First-principles data

Q: What does HSE06 give for Fe replacing Al in AlN (charge 0, spin 5/2, about C3v symmetry, nucleus: Al with 4 N at 1.89 to 1.90 Å, 4.97 Å from the atom with the most spin) (remark: the isotropic part lacks core polarization)?
A: The isotropic ²⁷Al hyperfine coupling a is 0.27 MHz and the axial ²⁷Al hyperfine coupling b (A∥ = a + 2b) is 0.20 MHz.

Q: What does PBEsol on HSE06 geometries give for a H interstitial defect next to Hf replacing Al in α-Al2O3 (charge -1, spin 1/2, about C1 symmetry, nucleus: Al with 6 O at 1.83 to 2.00 Å, 2.89 Å from the atom with the most spin) (remark: the isotropic part lacks core polarization)?
A: The isotropic ²⁷Al hyperfine coupling a is 43.5 MHz and the axial ²⁷Al hyperfine coupling b (A∥ = a + 2b) is 0.41 MHz.